Computed values

[a learned potential, harmonic, on a structure that the potential relaxed and DFT didn't] Ti6Sn5 (P63/mmc): lowest Γ-point optical phonon frequency from a machine-learned potential (negative if imaginary) = 60 cm-1, maximum phonon frequency at Γ from a machine-learned interatomic potential (no NAC) = 305 cm-1, lowest phonon frequency at cell-doubling wavevectors from a machine-learning potential (negative if imaginary) = 53 cm-1, most negative phonon frequency (MLIP, 0 if no imaginary modes) = 0 cm-1, upper limit of the phonon spectrum predicted by an ML potential = 305 cm-1, MLIP-predicted mean phonon wavenumber = 169 cm-1
[a learned potential, harmonic, on a structure that the potential relaxed and DFT didn't] FeSb3C8N8H20F24 (P1): lowest Γ-point optical phonon frequency from a machine-learned potential (negative if imaginary) = 31 cm-1, maximum phonon frequency at Γ from a machine-learned interatomic potential (no NAC) = 3444 cm-1, lowest phonon frequency at cell-doubling wavevectors from a machine-learning potential (negative if imaginary) = 23 cm-1, most negative phonon frequency (MLIP, 0 if no imaginary modes) = 0 cm-1, upper limit of the phonon spectrum predicted by an ML potential = 3450 cm-1, MLIP-predicted mean phonon wavenumber = 872 cm-1